Formula & Case & Functional & Remark & Result \\
\hline
As on Si's site near the interface of SiO2 on Si(001) (model 3) & 1.6 Å into the amorphous SiO2 from interface 2, at a site bonded to 4 O, Fermi level at the VBM of Si, against grey As and Si & HISS & one site in one model; not converged with the cell's size; not checked against measurements & E_form(q = +1) 5.38 eV \\
interstitial O in amorphous In-Ga-Zn oxide (In:Ga:Zn = 2:3:1) & at a site where it rests at charge 0 as a peroxide ion, with O bonded to Ga at 1.90 Å, In at 2.16 Å, and O bonded to Ga at 1.94 Å, Zn at 2.18 Å, Fermi level at the conduction band minimum, against ½O2 & DD-PBE0 & a learned potential made the glass; not checked against measurements, and a related check on crystals missed; one site in one model & E_form, charge state 0 0.95 eV \\
interstitial O near the interface of SiO2 on 4H-SiC(11-20) & 1.7 Å into the amorphous SiO2 from interface 1, bonded to 1 O + 1 Si at charge 0, bonded to 2 Si at charge -2, Fermi level at the VBM of 4H-SiC, against O2 molecules & HISS & one site in one model; its rebonding leaves an atom further out short of a bond; its depth differs with its charge; not checked against measurements & E_form(q = -1) 1.43 eV; E_form(q = -2) 3.72 eV \\
AlH(CH3)2Cl on Al-terminated Ni2Al3(10-11) & - & rev-vdW-DF2 & this method missed its lab check & formation energy (reference phases: Al(s), CH4(g), HCl(g), H2(g)) -1.94 eV \\